DFT results

Formula  Space group  Case  Theory  Result
intermetallic MgSc6Ir5  C2/m, #12  Rh_Ir (site 1 of 3), 1 in 10  r2SCAN  density of states within about 0.4 eV of the Fermi level 0.348 states/eV per atom
LiCd2InTe4  I-42m  Sn substituting for In, 1 in 4  PET-OMat-S (machine-learned potential)  substitution energy 0.8 eV